Calculated properties

At the DFT-LDA level, the SnS-type GeS monolayer (biaxial strain ε = +4%, relaxation started from a polar configuration) (remark: not checked against measurements) shows a 2D membrane stress in the armchair (AC) direction (+ tensile, − compressive) of 1.77 N/m and a σ_2D along the zigzag direction (tensile > 0) of 2.83 N/m.
At the r2SCAN+rVV10 level, the SnS-type SnTe monolayer (with -2% strain applied along armchair at constant zigzag lattice parameter, initialized polar and then relaxed) (remark: not checked against measurements) shows a 2D membrane stress in the armchair (AC) direction (+ tensile, − compressive) of -0.53 N/m and a σ_2D along the zigzag direction (tensile > 0) of -0.40 N/m.
At the DFT-LDA level, the SnS-type GeSe monolayer (biaxial strain ε = -1%, relaxation started from a polar configuration) (remark: not checked against measurements) shows a 2D membrane stress in the armchair (AC) direction (+ tensile, − compressive) of -0.69 N/m and a σ_2D along the zigzag direction (tensile > 0) of -0.95 N/m.
At the DFT-LDA level, the SnS monolayer (SnS structure type) (+4% zigzag strain, transverse lattice parameter fixed, optimized from a polar starting geometry) (remark: not checked against measurements; the polar form is unstable; another form is lower than the polar one) shows a 2D membrane stress in the armchair (AC) direction (+ tensile, − compressive) of 0.73 N/m and a σ_2D along the zigzag direction (tensile > 0) of 1.72 N/m.
According to r2SCAN meta-GGA, the SnS-type SnSe monolayer (biaxial strain ε = -1%, relaxation started from a polar configuration) (remark: not checked against measurements) has a 2D membrane stress in the armchair (AC) direction (+ tensile, − compressive) of -0.36 N/m and a σ_2D along the zigzag direction (tensile > 0) of -0.59 N/m.